{"compound": "Pt10PbGeP2", "space_group": "I4/mmm, tetragonal", "method": "HSEsol", "average volume per atom [Å³ per atom]": 15}